First-principles data

compound & space group & theory & result \\
\hline
C4H8N2O2 & Pbca, orthorhombic & r2SCAN+rVV10 & effective mass of electrons 14.00 m_e \\
C6H6BrN5 & P21, monoclinic & r2SCAN + SOC & valence-band spin-splitting energy 15 meV; valence-band spin-splitting strength αv 0.12 eV Å; conduction band spin-splitting energy 0.00 meV \\
MgNpO4 & Cmmm, orthorhombic & r2SCAN+U & absolute value of the spin moment μS at the Np site (SOC included) 0.87 μ_B \\
ScPd5Sn & P4/mmm & r2SCAN meta-GGA & volume per atom 17 Å^3/atom \\
K4H3Br & P-3m1, trigonal & r2SCAN+rVV10 shifted to the HSE06 gap & absorption threshold for vertical transitions at α = 1 μm⁻¹ 4.60 eV; computed onset energy in excess of the band gap Eg 0.34 eV; absorption threshold for vertical transitions at α = 10 μm⁻¹ 4.89 eV; direct absorption coefficient at 589 nm 0.00 per μm; limiting efficiency of a 0.5-micrometre-thick solar cell based on the direct absorption spectrum 0.0 % \\
C8H14N2O7 & P-1, triclinic & r2SCAN+rVV10 & formation energy -0.6 eV per atom \\
Cs2YF5 & P4/mmm, tetragonal & r2SCAN shifted to the HSE06 gap & long-wavelength refractive index 1.43; ε_inf 2.04; index of refraction at 589 nm 1.44; long-wavelength birefringence 0.007; double refraction for 589 nm light 0.007; Abbe number (νd) 83 \\
TlZnBr3 & P1, triclinic & r2SCAN+rVV10 & formation energy -1.0 eV per atom \\